{"compound": "monoclinic La2O2(O2)", "space_group": "C2/m, #12", "method": "DFT (r2SCAN)", "calculated density [g cm⁻³]": 6.10, "energy above the convex hull of competing phases [meV/atom]": -67, "cohesive energy [eV/atom]": 6.35}